## aqueous [Cu(C6H6NO6)(H2O)]²⁻, roughly tetrahedral, singlet, ligand bound by 1 amine N and 2 carboxyl O; ligand, in any protonation state: nitrilotriacetate
ωB97M-V/SMD//B3LYP-D4 with no outer waters results
smallest Wiberg index between copper and a coordinated carboxyl oxygen: 0.10
max WBI(Cu–O_carboxyl): 0.16
Cu–N(amino) WBI: 0.06
Cu–O(H2O) WBI: 0.14

## monoclinic HfO2(001) between Ti3AlC(001) electrodes, O atom (bonded to 3 Hf at 2.06 to 2.11 Å; 4.9 Å into the monoclinic HfO2(001) from the electrode's outer plane) in a stack
PBEsol ΔSCF on r2SCAN geometries results
remark: atoms' shifts narrowly missed their lab check; one small model of the interface; the stack's own moments are left out; the oxide's binding energies are probably too high
E_B(O 1s) relative to E_F, calibrated to one measured peak: 531.73 eV

## amorphous Ga2O3, Ga atom (bonded to 5 O; 3.93 Å from the defect) at an O vacancy holding one H (charge -1; as H on metal; the missing O was bonded to 3 Ga; nearest metals Ga at 1.8 Å, Ga at 1.9 Å, Ga at 2.4 Å, Ga at 3.3 Å and Ga at 3.6 Å)
r²SCAN results
remark: not checked against measurements; a learned potential made the glass; metals trap two of the electrons, and in HSE06 such forms are almost never as stable as charge +1; without the cell's charged background, about 0.2 eV higher per unit of positive charge; with the core hole its sign may differ
initial-state Ga 1s core-level shift (CLS) from the mean Ga binding energy in the defect-free film: -0.06 eV
Ga 1s binding energy shift in the initial-state approximation, relative to the same atom without the defect: 0.11 eV

## CH3 on Mo(110)
rev-vdW-DF2 results
ΔZPE of adsorption: 0.1 eV
total net Bader charge summed over the adsorbate atoms: -0.51 e
adsorbate-induced work function change, one adsorbate per 1.12 nm²: -0.27 eV
wavenumber of the stiffest harmonic adsorbate mode: 2803 cm^-1

## (101)-oriented α-cristobalite SiO2 with 4.9 single surface silanol groups per square nanometer, etch step (*O)3SiF + COF2(g) → (*O)2SiF2 + *OCOF (COF2 breaking the Si-O back bond), 1.63 nm² cell
HSE06-D3(BJ)//r2SCAN+rVV10 with a ωB97M-V cluster correction results
remark: not checked against measurements
pre-reaction adsorption energy (negative = favorable): -0.42 eV
E(product) − E(separated reactants): 0.08 eV

## reaction Ti(N(CH3)2)4* → Ti(CH3NCH2)(N(CH3)2)3* + H* on Si-terminated TiSi(210) (axes b < c < a)
RPBE//rev-vdW-DF2 results
remark: the reactant is unbound in this method, so this means little
forward barrier E_a,fwd, referenced to the adsorbed reactant: 0.77 eV

## uncovered (111) face of rhodium, C atom (in CH; bonded to H, and to 3 Rh of the surface) of reacted CH2 (split into CH (on Rh) and H (on Rh)), coverage 1.01 per nm²
r2SCAN on r2SCAN+rVV10 geometries results
remark: other products may be lower
ground-state partial charge on C from Bader analysis: -0.38 e
Bader charge on C in the core-hole state, including the charge of the hole: -0.94 e
ΔN_Bader of the adsorbate (core-hole state minus ground state, overestimates charge transfer): 1.24

## the aqueous cleavage of the Sc-O bond of Sc(OH)F(H2O)-OSc(OH)2(H2O) (a cluster model of Sc2O3) by OH⁻, 3 further explicit waters, etchant at 1 mol/L, hydrolysis
ωB97M-V/SMD//B3LYP-D4 results
remark: this method missed its lab check; the metal has fewer neighbors than in many solids, so may react far more easily than its film; the metal may hold too few waters; ωB97M-V's barriers on metals are below measured ones; forms with a further bridge, which can be much lower, were left out
Gibbs energy of activation at 25 °C taken as the largest increase from the reactants or any preceding minimum: 46.8 kJ mol⁻¹
log10(k_Eyring/s⁻¹) per bond at 25 °C with 1 mol/L etchant: 4.6

## V_O in a-In-Zn-O (In:Zn = 1:5), mean over samples
r2SCAN + transition-state theory results
remark: a learned potential made the glass; not checked against measurements
Arrhenius activation energy of the defect diffusivity (q = +2, 100–400 °C): 1.20 eV

## interstitial N at the coincidence interface of tetragonal MoSi2(110) with β-Si3N4(0001), one solute atom per 0.53 nm², matched at 3:1 surface cells, rotated by 29.9°, Si3N4 strained by 3.1% and 2.8%
RPBE results
remark: the same calculation in r2SCAN missed its lab check; an idealized interface, with no sites tried inside the Si3N4; the fracture surfaces are metastable
free-surface minus interface segregation energy per solute atom (Rice-Wang, negative = embrittling), with the solute on the MoSi2 fracture surface: -0.83 eV

## a-Al2O3 with an OH site density of 7.2 sites/nm², MoOF4 adsorbed on a full inhibitor layer of acetylacetone (enol) (bound by Hacac + OH* → C5H7O2* + H2O; 3.6 per nm²), less one molecule per cell,, 1.11 nm² cell, gas at 10 Pa
transition-state theory on r2SCAN+rVV10 results
remark: not checked against measurements; one patch of a glass that a learned potential made; the slab has a lower form; with estimated vibrations
log10 of the equilibrium site occupancy (fraction of sites) by the intact molecule at 400 °C, neglecting reactions: -4.8

## AlClF2* dissociation to AlF2* + Cl* on the (110) face of the γ phase of TiAl, Al-terminated
rev-vdW-DF2 results
remark: this method puts whole depositions too far uphill
ΔE of reaction with adsorbates at infinite separation: 0.43 eV

## gaseous InBr3(py)⁺, doublet, cation of: tribromo(pyridine)indium
ωB97X-D3(BJ) results
ZPVE: 2.571 eV

## gaseous ZnCl(Me-amd), name: chloro(N,N'-dimethylacetamidinato)zinc
ωB97M-V without VV10//ωB97X-D3(BJ) results
remark: not checked against measurements
mean static electronic polarisability: 15.5 Å^3

## amorphous InGaZnO4 (cooled at 3 K/ps), O atom (bonded to 2 In and 1 Ga; 2.83 Å from the defect) at an O vacancy (charge +2; the missing O was bonded to 1 In and 2 Ga; nearest metals Ga at 2.4 Å, Zn at 2.7 Å, Ga at 2.7 Å, In at 2.8 Å and Zn at 2.8 Å)
r²SCAN results
remark: such values missed their lab check; a learned potential made the glass
NQCC C_Q for ¹⁷O: 5.50 MHz
quadrupolar asymmetry parameter η_Q: 0.68

## gallium nitride (GaN), N(i), charge +2, C1 but nearly Cs symmetry, local vibrational mode: the 2nd highest of 3, mostly of atoms other than the defect's N, in a phonon gap
r²SCAN results
squared amplitude of the normalized mass-weighted eigenvector on one N atom at a distance of 1.19 Å from the defect N: 0.77

## O vacancy at the 180° domain wall on (100) in polar orthorhombic (Pca2₁) ZrO2, with the tetragonal pattern kept and the polar layers in register, charge 0, defect at (0.25, 0.75, 0.25) of the non-polar parent's cell, 3-fold O site, one defect per 51 Å² of wall
PBEsol on r2SCAN+rVV10 geometries results
remark: not checked against measurements
absolute energy difference between the two domains: 0.002 eV

## gaseous HfCpCl, name: chloro(cyclopentadienyl)hafnium
ωB97M-V without VV10//ωB97X-D3(BJ) results
remark: a ground state's spin is unsure; spin-contaminated
μ: 3.52 D

## gaseous PtF3, 10 Pa in 100 Pa of N2
unimolecular rate theory on PBE0-D3(BJ) results
remark: the same calculation in ωB97M-V missed its lab check on main-group rates; spin-orbit coupling is treated only roughly
log10(k_max / s⁻¹) for total one-step unimolecular decomposition at 100 °C, with k_max an upper bound: -17.7
log10(k_max / s⁻¹) for total one-step unimolecular decomposition at 200 °C, with k_max an upper bound: -11.6
log10(k_max / s⁻¹) for total one-step unimolecular decomposition at 300 °C, with k_max an upper bound: -7.6
log10(k_max / s⁻¹) for total one-step unimolecular decomposition at 400 °C, with k_max an upper bound: -4.9
temperature at which the upper bound on the total single-step unimolecular decomposition rate constant reaches 0.01 s⁻¹: 560 °C

## amorphous In-Ga-Zn oxide (In:Ga:Zn = 1:1:2), O atom (bonded to 4 Zn at 1.95 to 2.14 Å), defect-free, quenched sample 2
r2SCAN with semicore states results
remark: such values missed their lab check; a learned potential made the glass
NQCC C_Q for ¹⁷O: 3.23 MHz

## Pt(111) without adsorbates, one impact of a neutral 4 eV Xe atom, incident at 45° from the normal, on a line that passes 1.59 Å from Pt at the top and 1.69 Å from Pt at the top, slab at 0 K, depths below the host's highest atom, negative above it
r2SCAN molecular dynamics results
remark: one trajectory, not a mean
change in potential energy ΔU at t = 143.3 fs: 1.55 eV
change in potential energy ΔU at t = 173.3 fs: 1.26 eV
change in potential energy ΔU at t = 245.3 fs: 1.04 eV
change in potential energy ΔU at t = 281.3 fs: 1.03 eV
change in potential energy ΔU at t = 317.3 fs: 0.82 eV
change in potential energy ΔU at t = 389.3 fs: 0.42 eV

## amorphous mixed oxide of indium, gallium and zinc in the atomic proportions 2:1:2, In atom (neighbours O at 2.03, 2.13, 2.17 and 2.35 Å; nearest metal In at 3.00 Å; 2.27 Å from the defect) with the most spin in its sphere at an O vacancy (charge +1; the missing O was bonded to 2 In and 2 Zn; nearest metals In at 2.3 Å, In at 2.3 Å, Zn at 2.7 Å, Zn at 3.1 Å and In at 3.7 Å)
LAK on r2SCAN geometries results
remark: a learned potential made the glass; it may ionize in a larger cell; this form is never the stable one in HSE06
site-projected s spin magnetisation (PAW sphere): 0.134 electrons
spin-up minus spin-down p occupancy of the atom's PAW sphere: 0.070 electrons
n_d↑ − n_d↓ in the atom's PAW sphere: -0.006 electrons

## capture of a free electron by vapor-phase IrCl2(NH2) with dissociation to IrCl2⁻ + NH2
CCSD(T)//ωB97X-D3(BJ) results
remark: not checked against measurements
0 K thermochemical limit for the reaction: -0.34 eV

## an adlayer of NH3 on Ni-terminated δ-Ni2Si(100) (axes b < a < c), 1.05 nm² cell
r2SCAN+rVV10//rev-vdW-DF2 results
remark: not checked against measurements
average adsorption energy per adsorbate at a coverage of 1.0 nm⁻² (negative if bound): -1.37 eV
average adsorption energy per adsorbate at a coverage of 1.9 nm⁻² (negative if bound): -1.30 eV
average adsorption energy per adsorbate at a coverage of 2.9 nm⁻² (negative if bound): -1.19 eV
average adsorption energy per adsorbate at a coverage of 3.8 nm⁻² (negative if bound): -1.09 eV
average adsorption energy per adsorbate at a coverage of 4.8 nm⁻² (negative if bound): -0.93 eV
average adsorption energy per adsorbate at a coverage of 5.7 nm⁻² (negative if bound): -0.83 eV